Calculated properties

TaAsBr (P-3m1) by PBE -> density of states within about 0.4 eV of the Fermi energy 0.466 states/eV per atom